First-principles data

BaLa2Se3 [P-3m1], Cl-for-Se substitution (next to 3 Ba and 3 La), 1 in 12 by DFT (PBEsol) => DOS within ~0.4 eV of EF 0.511 states/eV per atom